Si4O5N2 in the amorphous state, reaction Si-N + H2 → Si-H + H-N of one molecule with one Si-N bond, single bond of length 1.8 Å chosen for a low saddle-point energy, nearest neighbours 3 N and 1 O for the attacked Si and 3 Si for the leaving N, angles to the bond at the latter 88° and 129° / r2SCAN+rVV10 (remark: a learned potential made the glass) / ΔZPE of the pre-reaction complex (vs. free molecule + bare glass): 0.05 eV / ΔE_ZPE at the TS (vs. free gas + empty glass): 0.15 eV / ZPE(products) − ZPE(free reactant molecule) − ZPE(empty glass): 0.30 eV
amorphous La2Si2O7, reaction Si-O + H2S → Si-SH + H-O of one molecule with one Si-O bond, at one 1.66 Å bond picked as typical, with the attacked Si bonded to 4 O, and the leaving O to 2 Si at an angle of 118° to the bond / r2SCAN+rVV10 (remark: a learned potential made the glass; other bonds change too) / ΔZPE of the pre-reaction complex (vs. free molecule + bare glass): 0.14 eV / ZPE(products) − ZPE(free reactant molecule) − ZPE(empty glass): 0.16 eV
TiO2 in the amorphous state, reaction Ti-O + H2S → Ti-SH + H-O of one molecule with one Ti-O bond, representative scissile bond of 2.17 Å, attacked Ti center 6-fold coordinated by O, departing O 3-fold by Ti, angled 102° and 112° from that bond / r2SCAN+rVV10 (remark: a learned potential made the glass; other bonds change too; includes a lasting rearrangement of the glass) / ΔZPE of the pre-reaction complex (vs. free molecule + bare glass): 0.17 eV
amorphous GeSe, reaction Ge-Se + H2O → Ge-OH + H-Se of one molecule with one Ge-Se bond, at one 2.47 Å bond picked as typical, with the attacked Ge bonded to 2 Se and 2 Ge, and the leaving Se to 3 Ge at angles of 111° and 116° to the bond / r2SCAN+rVV10 (remark: a learned potential made the glass) / ΔZPE of the pre-reaction complex (vs. free molecule + bare glass): 0.06 eV / ΔE_ZPE at the TS (vs. free gas + empty glass): -0.07 eV / ZPE(products) − ZPE(free reactant molecule) − ZPE(empty glass): -0.03 eV
amorphous SiO2 of low density, reaction Si-O + HCl → Si-Cl + H-O of one molecule with one Si-O bond, at one 1.62 Å bond picked for a low transition state, with the attacked Si bonded to 4 O, and the leaving O to 2 Si at an angle of 123° to the bond / r2SCAN+rVV10 (remark: the glass is a bond-switching model) / ΔZPE of the pre-reaction complex (vs. free molecule + bare glass): 0.04 eV
low-k organosilicate glass (SiCOH) with a 1:3 CH3:Si ratio (Si30C10O55H30 supercell), reaction Si-CH3 + CH3OH → Si-OCH3 + CH4 of one molecule with one Si-CH3 bond, at a typical Si–C linkage of 1.84 Å, target Si bonded to 3 O and 1 C, leaving C to 3 H and 1 Si, with Si–C–X angles of 109°, 111° and 112° / r2SCAN+rVV10 (remark: the glass is a bond-switching model) / ΔZPE of the pre-reaction complex (vs. free molecule + bare glass): 0.07 eV / ΔE_ZPE at the TS (vs. free gas + empty glass): -0.06 eV / zero-point contribution to the reaction energy (referenced to the isolated molecule and the empty glass, by-product in the gas phase): -0.01 eV
WO3 in the amorphous state, reaction W-O + H2O → W-OH + H-O of one molecule with one W-O bond, attack on W bonded to 6 O, cleaving one typical 1.83 Å bond to O that bridges 2 W at 112° / r2SCAN+rVV10 (remark: a learned potential made the glass; other bonds change too; its cells are open ones, with large voids) / ΔZPE of the pre-reaction complex (vs. free molecule + bare glass): 0.10 eV
non-crystalline SiOₓ of composition x = 1.75 (Si40O70 cell), reaction Si-Si + HCl → Si-Cl + H-Si of one molecule with one Si-Si bond, reaction at one typical bond 2.29 Å long, with 3 O and 1 Si around the attacked silicon and 3 O and 1 Si around the outgoing one, whose remaining bonds lie 108°, 109° and 111° from the reacting bond / r2SCAN+rVV10 (remark: the glass is a bond-switching model) / ΔZPE of the pre-reaction complex (vs. free molecule + bare glass): 0.04 eV / ZPE(products) − ZPE(free reactant molecule) − ZPE(empty glass): 0.11 eV
a-Si:H with 10 at.% H (H12Si108 model), reaction Si-H + H2S → Si-SH + H2 of one molecule with one Si-H bond, one bond, 1.5 Å, low-TS site, attacked Si: 1 H, 3 Si, leaving H: 1 Si / r2SCAN+rVV10 (remark: a learned potential made the glass; other bonds change too; some cells of the glass have a lower form) / ΔZPE of the pre-reaction complex (vs. free molecule + bare glass): 0.07 eV
organosilicate glass (SiCOH) with CH2 as a quarter of its bridges (modelled as Si32C16O48H32), reaction Si-C + CH3OH → Si-OCH3 + H-C of one molecule with one Si-C bond, at one 1.88 Å bond picked as typical, with the attacked Si bonded to 2 O and 2 C, and the leaving C to 2 H and 2 Si at angles of 107°, 108° and 118° to the bond / r2SCAN+rVV10 (remark: the glass is a bond-switching model) / ΔZPE of the pre-reaction complex (vs. free molecule + bare glass): 0.04 eV / ΔE_ZPE at the TS (vs. free gas + empty glass): -0.08 eV / ZPE(products) − ZPE(free reactant molecule) − ZPE(empty glass): 0.09 eV
amorphous InGaZnO4, reaction In-O + H2S → In-SH + H-O of one molecule with one In-O bond, at one 2.19 Å bond picked as typical, with the attacked In bonded to 6 O, and the leaving O to 4 In at angles of 108°, 112° and 139° to the bond / r2SCAN+rVV10 (remark: a learned potential made the glass; other bonds change too) / ΔZPE of the pre-reaction complex (vs. free molecule + bare glass): 0.13 eV
Ta2O5 in the amorphous state, reaction Ta-O + HCl → Ta-Cl + H-O of one molecule with one Ta-O bond, attack on the Ta of an TaO5 unit at one 1.89 Å bond chosen for a low saddle point, leaving O shared by 2 Ta with a bridging angle of 160° / r2SCAN+rVV10 (remark: a learned potential made the glass) / ΔZPE of the pre-reaction complex (vs. free molecule + bare glass): 0.07 eV